Crystal & Case & Method & Remark & Spacing of the (q/q−1) and (q+1/q) charge transition levels, U_eff = ε(q/q−1) − ε(q+1/q), at q = +1 [eV] & Spacing of the (q/q−1) and (q+1/q) charge transition levels, U_eff = ε(q/q−1) − ε(q+1/q), at q = 0 [eV] & Spacing of the (q/q−1) and (q+1/q) charge transition levels, U_eff = ε(q/q−1) − ε(q+1/q), at q = -1 [eV] \\
\hline
interstitial O near the interface of SiO2 on 4H-SiC(1-100) & 1.8 Å into the 4H-SiC from interface 2, bonded to 1 C + 1 Si at charge +2, bonded to 3 Si at charge -2 & TASK & one site in one model; includes a wider rearrangement of the stack; the defect moves or rebonds away from this site; the same calculation in HSE06 missed its lab check & -0.17 & 5.56 & -2.73 \\